First-principles data

compound, system, functional, remark, result
"polar orthorhombic (space group No. 29) ZrO2 with La on 6.25% of cation sites, compensating V_O on 1.56% and uncompensated V_O on 3.12% of O sites", "σ = 0, Zr30La2O61 SQS (one configuration), monodomain, direction 1 = longest axis, direction 3 = +P defined from the fluorite structure", r²SCAN+rVV10, "not checked against measurements; the gap is narrow, which makes responses unsure", stiffness coefficient C11 338 GPa; stiffness coefficient C22 347 GPa; stiffness coefficient C33 332 GPa; stiffness coefficient C23 117 GPa; stiffness coefficient C13 107 GPa; stiffness coefficient C12 137 GPa
a-In–Ga–Zn–O with cation ratio In:Ga:Zn = 4:1:1, "O atom (bonded to 2 In and 1 Ga at 1.82 to 2.08 Å), defect-free quenched configuration #2", HSE06 on r²SCAN geometries, such values missed their lab check; a learned potential made the glass, nuclear quadrupole coupling constant C_Q of ¹⁷O 4.05 MHz